crystal, symmetry, case, functional, maximum PM-phase persistent d-shell moment [Bohr magnetons], max. instantaneous d moment [Bohr magnetons], mass enhancement m*/m
YNi2Sb2, P4/nmm, "(100) surface, 4.4 Å film", PBEsol+DMFT, 0.112, 1.000, 1.292